DFT-r2SCAN predicts that ScPtIn [P-62m, no. 189] has a G-modulus of 41 GPa and a Young's modulus of 110 GPa. DFT-r2SCAN predicts that BaGa(BO3)F2 [P63/m] has a G-modulus of 43 GPa and a Young's modulus of 109 GPa. DFT-r2SCAN predicts that CaNiIn2 [Cmcm, no. 63] has a G-modulus of 34 GPa and a Young's modulus of 87 GPa. r²SCAN+D4 gives Ti3Te2 [I4/mmm, no. 139] a G-modulus of 30 GPa and a Young's modulus of 74 GPa. DFT-PBEsol predicts that Cr5Si [Cmmm, no. 65] has a G-modulus of 144 GPa and a Young's modulus of 367 GPa. DFT-r2SCAN gives lithium antimonate [R-3, no. 148] a G-modulus of 27 GPa and a Young's modulus of 72 GPa. r²SCAN+rVV10 gives niobium oxide arsenate [C2/c, no. 15] a G-modulus of 145 GPa and a Young's modulus of 364 GPa. r²SCAN+rVV10 gives Sc2BiAs [P63/mmc, no. 194] a G-modulus of 47 GPa and a Young's modulus of 118 GPa.